Computed values

Crystal & System & Functional & Remark & Shortest bond length Al-O [Å] & Longest bond length Al-O [Å] \\
\hline
bare α-Al2O3(0001) & surface Al atom (bonded to 5 O; 1.5 Å below the adsorbate-free surface's top heavy atom) beside reacted SiMe3F (split into C2H6FSi (on Al and O) and CH3 (on Al)), coverage 0.73 per nm² & r²SCAN+rVV10 & other products may be lower & 1.81 & 1.88 \\